{"formula": "bare Cu(111)", "case": "reaction Si2Cl6 → Si(SiCl3)Cl2* + Cl* at a full inhibitor layer of aniline (bound by aniline → C6H6N* + ½ H2; 5.4 per nm²), less one molecule per cell,, 1.48 nm² cell", "xc": "r²SCAN+rVV10", "remark": "not checked against measurements", "transition-state energy relative to the separated reactants [eV]": 1.45, "ΔE‡ (from the adsorbed state) [eV]": 1.89, "ΔETS, inhibited minus uninhibited surface, each at its best site [eV]": 1.46, "reaction energy with the products still adsorbed, referenced to the separated reactants [eV]": -0.49}
{"formula": "HfO2(-111) (monoclinic, hydroxylated, terminal OH 2.3/nm², bridging OH 2.3/nm²)", "case": "HfCl4 adsorbed on a full inhibitor layer of aniline (bound by aniline + OH* → C6H6N* + H2O; 4.6 per nm²), less one molecule per cell,, 1.31 nm² supercell, gas pressure 10 Pa", "xc": "transition-state theory on HSE06-D3(BJ)//r²SCAN+rVV10", "remark": "not checked against measurements; with estimated vibrations", "log10 θeq of the intact molecule at 250 °C, neglecting reactions": -7.6}
{"formula": "bare W(110)", "case": "tetraisopropoxohafnium adsorbed on a full inhibitor layer of aniline (bound by aniline → C6H6N* + ½ H2; 2.7 per nm²), 1.48 nm² cell", "xc": "r²SCAN+rVV10", "remark": "not checked against measurements", "adsorption energy of the intact molecule, negative when bound [eV]": -1.38}
{"formula": "bare Ru(10-10)", "case": "reaction HfCl4 → HfCl3* + Cl* at a full inhibitor layer of (dimethylamino)trimethylsilane (bound by SiMe3(NMe2) → SiC5H14N* + ½ H2; 2.2 per nm²), less one molecule per cell,, 0.92 nm² cell, gas at 10 Pa", "xc": "transition-state theory on rev-vdW-DF2//r²SCAN+rVV10", "remark": "not checked against measurements; its electronic state is in doubt; r2SCAN+rVV10's magnetism here may be an artefact; with estimated vibrations", "kB T² d ln k/dT for the reaction from the adsorbed state at 250 °C [eV]": 0.25, "log10 of the first-order rate constant for reaction of the adsorbed species, in s⁻¹, at 250 °C": 10.7, "log10 of the reverse rate constant in s⁻¹ at 250 °C": 10.0, "log10 of the forward rate per site in s⁻¹ at 250 °C, ignoring the reverse reaction": 4.1}
{"formula": "clean TiN(100) surface", "case": "reaction [C4H10O3Si]H* + RuO4 → [C4H10O3Si]ORuO2(OH)* at a full inhibitor layer of butyltrihydroxysilane (bound by Si(nBu)(OH)3 → SiC4H11O3* + ½ H2; 5.6 per nm²), 1.78 nm² supercell, gas pressure 10 Pa", "xc": "transition-state theory on r²SCAN+rVV10", "remark": "not checked against measurements; with estimated vibrations", "kB T² d ln k/dT for the reaction from the adsorbed state at 250 °C [eV]": 1.15, "log10(A / s⁻¹) for the reaction from the adsorbed state at 250 °C": 10.8, "log10 of the first-order rate constant for reaction of the adsorbed species, in s⁻¹, at 250 °C": -0.3, "log10 of the reverse rate constant in s⁻¹ at 250 °C": -8.0, "base-10 logarithm of the reactive sticking coefficient, 250 °C": -10.6}
{"formula": "amorphous SiO2 with 4.1 OH per nm²", "case": "reaction O-H* + Ru(acac)2(CO)2 → O-Ru(acac)(CO)2* + Hacac (Ru(acac)2(CO)2 = bis(acetylacetonato)dicarbonylruthenium) at a full inhibitor layer of bis(dimethylamino)dimethylsilane (bound by SiMe2(NMe2)2 + H* → SiC4H12N* + C2H7N; 2.1 per nm²), 1.45 nm² cell", "xc": "r²SCAN+rVV10", "remark": "not checked against measurements; one patch of a glass that a learned potential made; the slab has a lower form; the top may be a constrained point on the way into the layer", "transition-state energy relative to the separated reactants [eV]": 1.20, "ΔETS, inhibited minus uninhibited surface, each at its best site [eV]": 1.41}